Within DFT-r2SCAN, niobium (space group Im-3m) (in shear on (123) along [11-1], other stresses relaxed) (remark: the structure may change to another form before the highest stress) is found to have a strain perpendicular to the slip plane at a shear strain of 1.92% of 0.1 %, a strain perpendicular to the slip plane at a shear strain of 2.4% of 0.0 %, a strain perpendicular to the slip plane at a shear strain of 3.5% of 0.3 %, a strain perpendicular to the slip plane at a shear strain of 7% of 1.7 %, a strain perpendicular to the slip plane at a shear strain of 10.5% of 3.1 % and a strain perpendicular to the slip plane at a shear strain of 14% of 3.9 %.
Within DFT-r2SCAN, silicon (space group Fd-3m) (in shear on (001) along [110], other stresses relaxed) is found to have a strain perpendicular to the slip plane at a shear strain of 21% of 2.2 %, a strain perpendicular to the slip plane at a shear strain of 24.5% of 2.8 %, a strain perpendicular to the slip plane at a shear strain of 28% of 3.3 %, a strain perpendicular to the slip plane at a shear strain of 29.8% of 3.5 % and a strain perpendicular to the slip plane at a shear strain of 31.5% of 3.8 %.
tungsten disilicide (space group I4/mmm) (C11b structure, in biaxial tension in (001), equal strains in the plane, free along its normal) was studied in DFT-r2SCAN, where its out-of-plane strain at 0.8% biaxial strain equals -0.3 %, its out-of-plane strain at 2% biaxial strain equals -0.6 %, its out-of-plane strain at 4% biaxial strain equals -1.1 %, its out-of-plane strain at 6% biaxial strain equals -1.6 %, its out-of-plane strain at 8% biaxial strain equals -2.0 % and its out-of-plane strain at 10% biaxial strain equals -2.4 %.
AuAl2 (space group Fm-3m) (fluorite-type structure, in shear on (001) along [100], other stresses relaxed) was studied in DFT-r2SCAN, where its strain perpendicular to the slip plane at a shear strain of 1.4% equals 0.0 %, its strain perpendicular to the slip plane at a shear strain of 3.5% equals -0.2 %, its strain perpendicular to the slip plane at a shear strain of 7% equals -0.6 %, its strain perpendicular to the slip plane at a shear strain of 10.5% equals -1.7 % and its strain perpendicular to the slip plane at a shear strain of 14% equals -2.6 %.
Al2O3 (space group R-3c) (corundum-type structure, in biaxial tension in (10-10), equal strains in the plane, free along its normal) was studied in DFT-r2SCAN (remark: past the first instability in r2SCAN), where its out-of-plane strain at 12% biaxial strain equals -3.8 %.
Within DFT-r2SCAN, AlN (space group P63mc) (wurtzite structure, under a constant hydrostatic pressure of 4 GPa, in shear on (0001) along [1-100], other stresses relaxed, stress and strain counted from the hydrostatic state) is found to have a strain perpendicular to the slip plane at a shear strain of 1.4% of 0.0 %, a strain perpendicular to the slip plane at a shear strain of 3.5% of 0.1 %, a strain perpendicular to the slip plane at a shear strain of 7% of 0.3 %, a strain perpendicular to the slip plane at a shear strain of 10.5% of 0.6 %, a strain perpendicular to the slip plane at a shear strain of 14% of 1.0 % and a strain perpendicular to the slip plane at a shear strain of 17.5% of 1.3 %.
Within DFT-r2SCAN, C (space group Fd-3m) (in biaxial tension in (111), equal strains in the plane, free along its normal) is found to have an out-of-plane strain at 12% biaxial strain of -0.9 %, an out-of-plane strain at 14% biaxial strain of -1.0 %, an out-of-plane strain at 16% biaxial strain of -1.1 %, an out-of-plane strain at 18% biaxial strain of -1.2 %, an out-of-plane strain at 20% biaxial strain of -1.3 % and an out-of-plane strain at 22% biaxial strain of -1.4 %.
Al3Sc (space group Pm-3m) (L12 structure, in shear on (111) along [11-2], other stresses relaxed) was studied in DFT-r2SCAN, where its strain perpendicular to the slip plane at a shear strain of 21% equals 3.7 %, its strain perpendicular to the slip plane at a shear strain of 22.8% equals 4.1 % and its strain perpendicular to the slip plane at a shear strain of 24.5% equals 4.4 %.
Within DFT-r2SCAN, TaN (space group P-6m2) (WC-type structure, in biaxial tension in (10-10), equal strains in the plane, free along its normal) is found to have an out-of-plane strain at 12% biaxial strain of -4.9 %, an out-of-plane strain at 14% biaxial strain of -5.7 %, an out-of-plane strain at 16% biaxial strain of -6.5 %, an out-of-plane strain at 17% biaxial strain of -6.9 % and an out-of-plane strain at 18% biaxial strain of -7.4 %.
gallium arsenide (space group F-43m) (under a constant hydrostatic pressure of 8 GPa, in shear on (111) along [11-2], other stresses relaxed, stress and strain counted from the hydrostatic state) was studied in DFT-r2SCAN, where its strain perpendicular to the slip plane at a shear strain of 1.4% equals 0.0 %, its strain perpendicular to the slip plane at a shear strain of 3.5% equals 0.0 %, its strain perpendicular to the slip plane at a shear strain of 7% equals 0.1 %, its strain perpendicular to the slip plane at a shear strain of 10.5% equals 0.1 %, its strain perpendicular to the slip plane at a shear strain of 14% equals 0.1 % and its strain perpendicular to the slip plane at a shear strain of 17.5% equals 0.0 %.
Within DFT-r2SCAN, ruthenium aluminide (space group Pm-3m) (in biaxial tension in (111), equal strains in the plane, free along its normal) (remark: run without spin, though a magnetic state lies lower at the highest stress; past the first instability in r2SCAN) is found to have an out-of-plane strain at 10% biaxial strain of -4.1 %, an out-of-plane strain at 12% biaxial strain of -4.7 %, an out-of-plane strain at 14% biaxial strain of -5.1 %, an out-of-plane strain at 16% biaxial strain of -5.6 %, an out-of-plane strain at 18% biaxial strain of -6.0 % and an out-of-plane strain at 20% biaxial strain of -6.5 %.
Rh (space group Fm-3m) (in shear on (111) along [-1-12], other stresses relaxed) was studied in DFT-r2SCAN, where its strain perpendicular to the slip plane at a shear strain of 1.4% equals 0.0 %, its strain perpendicular to the slip plane at a shear strain of 3.5% equals 0.1 %, its strain perpendicular to the slip plane at a shear strain of 7% equals 0.4 %, its strain perpendicular to the slip plane at a shear strain of 10.5% equals 0.9 %, its strain perpendicular to the slip plane at a shear strain of 14% equals 1.7 % and its strain perpendicular to the slip plane at a shear strain of 17.5% equals 2.8 %.
indium phosphide (space group F-43m) (in shear on (111) along [-1-12], other stresses relaxed) was studied in DFT-r2SCAN (remark: past the first instability in r2SCAN), where its strain perpendicular to the slip plane at a shear strain of 31.5% equals 2.6 %, its strain perpendicular to the slip plane at a shear strain of 35% equals 3.0 %, its strain perpendicular to the slip plane at a shear strain of 36.8% equals 3.2 % and its strain perpendicular to the slip plane at a shear strain of 38.5% equals 3.3 %.
Within DFT-r2SCAN, silica (space group P3_121) (α-quartz structure, in biaxial tension in (11-20), equal strains in the plane, free along its normal) (remark: past the first instability in r2SCAN) is found to have an out-of-plane strain at 26% biaxial strain of -19.9 % and an out-of-plane strain at 26.5% biaxial strain of -20.2 %.
iron (space group Im-3m) (in shear on (110) along [1-10], other stresses relaxed) was studied in DFT-PBEsol, where its strain perpendicular to the slip plane at a shear strain of 21% equals 2.8 % and its strain perpendicular to the slip plane at a shear strain of 24.5% equals 3.7 %.
tungsten (space group Im-3m) (in shear on (110) along [001], other stresses relaxed) was studied in DFT-r2SCAN, where its strain perpendicular to the slip plane at a shear strain of 21% equals 4.8 %, its strain perpendicular to the slip plane at a shear strain of 24.5% equals 6.2 %, its strain perpendicular to the slip plane at a shear strain of 28% equals 7.7 %, its strain perpendicular to the slip plane at a shear strain of 31.5% equals 9.1 %, its strain perpendicular to the slip plane at a shear strain of 35% equals 10.4 % and its strain perpendicular to the slip plane at a shear strain of 38.5% equals 11.7 %.
An ordered alloy with Al on 1 of 4 Ga sites in gallium nitride (space group P6_3mc) (wurtzite structure, neutral Ga3AlN4 cell of symmetry P3m1, Al fills whole (0001) planes, in shear on (10-10) along [-12-10], other stresses relaxed) was studied in DFT-r2SCAN, where its strain perpendicular to the slip plane at a shear strain of 21% equals 2.6 %, its strain perpendicular to the slip plane at a shear strain of 24.5% equals 3.1 %, its strain perpendicular to the slip plane at a shear strain of 28% equals 3.7 %, its strain perpendicular to the slip plane at a shear strain of 29.8% equals 3.9 % and its strain perpendicular to the slip plane at a shear strain of 31.5% equals 4.1 %.
Within DFT-r2SCAN, silicon carbide (space group P6_3mc) (4H polytype, in biaxial tension in (11-20), equal strains in the plane, free along its normal) is found to have an out-of-plane strain at 12% biaxial strain of -1.4 %, an out-of-plane strain at 14% biaxial strain of -1.4 %, an out-of-plane strain at 16% biaxial strain of -1.4 %, an out-of-plane strain at 18% biaxial strain of -1.3 % and an out-of-plane strain at 20% biaxial strain of -1.3 %.
molybdenum (space group Im-3m) (in shear on (001) along [100], other stresses relaxed) was studied in DFT-r2SCAN, where its strain perpendicular to the slip plane at a shear strain of 1.4% equals 0.0 %, its strain perpendicular to the slip plane at a shear strain of 3.5% equals 0.0 %, its strain perpendicular to the slip plane at a shear strain of 7% equals 0.1 %, its strain perpendicular to the slip plane at a shear strain of 10.5% equals 0.2 %, its strain perpendicular to the slip plane at a shear strain of 14% equals 0.3 % and its strain perpendicular to the slip plane at a shear strain of 17.5% equals 0.7 %.
Within DFT-r2SCAN, iridium (space group Fm-3m) (in shear on (111) along [11-2], other stresses relaxed) is found to have a strain perpendicular to the slip plane at a shear strain of 1.4% of 0.0 %, a strain perpendicular to the slip plane at a shear strain of 3.5% of 0.1 %, a strain perpendicular to the slip plane at a shear strain of 7% of 0.4 % and a strain perpendicular to the slip plane at a shear strain of 10.5% of 0.9 %.
Within DFT-r2SCAN, zirconium diboride (space group P6/mmm) (AlB2-type structure, in shear on (10-10) along [0001], other stresses relaxed) is found to have a strain perpendicular to the slip plane at a shear strain of 21% of 3.5 %, a strain perpendicular to the slip plane at a shear strain of 24.5% of 4.9 %, a strain perpendicular to the slip plane at a shear strain of 26.2% of 6.3 % and a strain perpendicular to the slip plane at a shear strain of 27.1% of 7.0 %.
aluminum (space group Fm-3m) (in shear on (111) along [1-10], other stresses relaxed) was studied in DFT-r2SCAN, where its strain perpendicular to the slip plane at a shear strain of 1.4% equals 0.0 %, its strain perpendicular to the slip plane at a shear strain of 3.5% equals 0.1 %, its strain perpendicular to the slip plane at a shear strain of 7% equals 0.5 %, its strain perpendicular to the slip plane at a shear strain of 10.5% equals 1.1 % and its strain perpendicular to the slip plane at a shear strain of 14% equals 1.9 %.
CaF2 (space group Fm-3m) (fluorite-type structure, in shear on (001) along [110], other stresses relaxed) was studied in DFT-r2SCAN (remark: past the first instability in r2SCAN), where its strain perpendicular to the slip plane at a shear strain of 21% equals 0.9 %, its strain perpendicular to the slip plane at a shear strain of 24.5% equals 1.3 %, its strain perpendicular to the slip plane at a shear strain of 26.1% equals 1.7 %, its strain perpendicular to the slip plane at a shear strain of 28% equals 2.1 % and its strain perpendicular to the slip plane at a shear strain of 31.5% equals 3.0 %.
Within DFT-r2SCAN, titanium disilicide (space group Fddd) (C54 structure, axes b < a < c, in biaxial tension in (001), equal strains in the plane, free along its normal) is found to have an out-of-plane strain at 12% biaxial strain of -3.1 %, an out-of-plane strain at 14% biaxial strain of -3.7 %, an out-of-plane strain at 16% biaxial strain of -4.2 %, an out-of-plane strain at 18% biaxial strain of -4.8 %, an out-of-plane strain at 20% biaxial strain of -5.5 % and an out-of-plane strain at 22% biaxial strain of -6.2 %.